Simulation summary

the gas-phase dissociative ionization e⁻ + FeH2 → FeH + H⁺ + 2 e⁻ / r2SCAN-D4//ωB97X-D3(BJ) (remark: not checked against measurements) / reaction threshold energy from thermochemistry at 0 K: 16.25 eV